Computed values

At the r²SCAN level, Ge1 Zr2 in No. 140 shows an energy of fluorine adsorption with the regularized-restored SCAN (r²SCAN) functional of -2.51 eV.
At the r²SCAN level, the (110) facet of Fe2 Pt1 in No. 139 (slab: large) shows an energy of fluorine adsorption with the regularized-restored SCAN (r²SCAN) functional of -1.19 eV.
According to r²SCAN, the (101) facet of CuAl2-type FeSn2 (slab: large) has an energy of fluorine adsorption with the regularized-restored SCAN (r²SCAN) functional of -0.65 eV.
At the r²SCAN level, the (10-10) surface of MoN in P63/mmc shows an energy of fluorine adsorption with the regularized-restored SCAN (r²SCAN) functional of -1.78 eV.
At the r²SCAN level, the (001) facet of B11 TiAg in No. 129 shows an energy of fluorine adsorption with the regularized-restored SCAN (r²SCAN) functional of -1.29 eV.
According to r²SCAN, the (131) facet of N5 O1 Ti6 in No. 12 has an energy of fluorine adsorption with the regularized-restored SCAN (r²SCAN) functional of -2.16 eV.
At the r²SCAN level, the (110) surface of Ru3Al2 in I4/mmm (slab: large) shows an energy of fluorine adsorption with the regularized-restored SCAN (r²SCAN) functional of -0.90 eV.
At the r²SCAN level, the (001) facet of Au2 Co3 Ta4 in No. 139 shows an energy of fluorine adsorption with the regularized-restored SCAN (r²SCAN) functional of -2.21 eV.
According to r²SCAN, the (211) facet of Cu3 Na1 O4 in No. 223 (slab: large) has an energy of fluorine adsorption with the regularized-restored SCAN (r²SCAN) functional of 0.25 eV.
According to r²SCAN, the (100) facet of Co1 Pt3 Sn4 in No. 64 (slab: large) has an energy of fluorine adsorption with the regularized-restored SCAN (r²SCAN) functional of -0.64 eV.
According to r²SCAN, Al8 Zn5 in No. 87 (slab: large) has an energy of fluorine adsorption with the regularized-restored SCAN (r²SCAN) functional of -1.53 eV.
According to r²SCAN, the (511) facet of Al8 Mn5 in No. 12 (slab: large) has an energy of fluorine adsorption with the regularized-restored SCAN (r²SCAN) functional of -1.36 eV.
According to r²SCAN, the (110) facet of Fe1 Ge1 Ir1 Os1 in No. 216 (slab: large) has an energy of fluorine adsorption with the regularized-restored SCAN (r²SCAN) functional of -0.59 eV.
According to r²SCAN, the (010) surface of FeTiN2 in Pnma has an energy of fluorine adsorption with the regularized-restored SCAN (r²SCAN) functional of -0.99 eV.
According to r²SCAN, Cu4 Pd3 in No. 166 (slab: large) has an energy of fluorine adsorption with the regularized-restored SCAN (r²SCAN) functional of -0.15 eV.
According to r²SCAN, the (100) facet of antiperovskite Ni3CuN (slab: large) has an energy of fluorine adsorption with the regularized-restored SCAN (r²SCAN) functional of -0.85 eV.
According to r²SCAN, the (110) surface of WAl12 in Im-3 (slab: large) has an energy of fluorine adsorption with the regularized-restored SCAN (r²SCAN) functional of -2.02 eV.
At the r²SCAN level, the (110) facet of C6 Ni60 Y11 in No. 229 shows an energy of fluorine adsorption with the regularized-restored SCAN (r²SCAN) functional of -2.52 eV.
According to r²SCAN, the (101) facet of Al1 Fe1 in No. 123 (slab: large) has an energy of fluorine adsorption with the regularized-restored SCAN (r²SCAN) functional of -1.12 eV.
According to r²SCAN, the (001) facet of Au2 Fe4 Ni1 in No. 139 (slab: large) has an energy of fluorine adsorption with the regularized-restored SCAN (r²SCAN) functional of 0.56 eV.
According to r²SCAN, the (110) facet of Al2 Cu2 Ru1 in No. 139 (slab: large) has an energy of fluorine adsorption with the regularized-restored SCAN (r²SCAN) functional of -0.92 eV.
According to r²SCAN, the (0001) facet of Ge1 Ni2 Te1 in No. 156 (slab: large) has an energy of fluorine adsorption with the regularized-restored SCAN (r²SCAN) functional of 0.74 eV.
At the r²SCAN level, the (001) surface of Ti2CuAg in P4/nmm (slab: large) shows an energy of fluorine adsorption with the regularized-restored SCAN (r²SCAN) functional of -0.50 eV.
According to r²SCAN, the (211) surface of Co2B in I4/mcm (slab: large) has an energy of fluorine adsorption with the regularized-restored SCAN (r²SCAN) functional of -0.92 eV.